First-principles data

r2SCAN meta-GGA predicts that the (10-10) surface plane of trigonal CsInI₂ (P-3m1) (d_slab = 17.9 Å) (remark: doubtful: it includes the strain energy of another functional's geometry) has a γ_surf of 0.08 J m⁻². r2SCAN meta-GGA gives a 2D form of trigonal HfSeTe (P3m1) (2L) an electronic density of states near the Fermi level (within about 0.2 eV) of 0.137 states/eV per atom. optB88-vdW gives the (100) surface plane of t-hafnia (d_slab = 5.4 Å) an ionisation energy of 5.02 eV. DFT (PBEsol) predicts that the (100) surface plane of tetragonal Zr₃Ga₂ (P4/mbm) (d_slab = 10.9 Å) has an average nearest-neighbor distance of 2.702 Å, a film thickness t from the outermost nuclear positions of 9.468 Å and a shortest interatomic distance of 2.557 Å.